Calculated properties

- ZrMo2Se2Te4 (space group P3m1): rVV10 atomic volume 27 Å³/atom
- TiMoN2 (space group P4/mmm): MACE-MPA-0 (machine-learned potential) atomic volume 10 Å³/atom
- Si2C3 (space group R3m), at 4 GPa: rev-vdW-DF2 atomic volume 10 Å³/atom
- hexagonal Mg₂SnF₆ (space group P-62m), uniaxial [0001] strain of -0.5%: LDA atomic volume 13 Å³/atom
- rhombohedral V₂Nb₅ (space group R-3m): PBEsol atomic volume 16 Å³/atom
- trigonal AlZnNi₄Ti₂ (space group P-3m1): LDA atomic volume 12 Å³/atom
- orthorhombic CoRu₃Hf₄ (space group Pmmm): PBEsol atomic volume 16 Å³/atom
- orthorhombic Ni₄ZrHf₂Si₄ (space group Immm), uniaxial [001] strain of +2%: MACE-MPA-0 (machine-learned potential) atomic volume 14 Å³/atom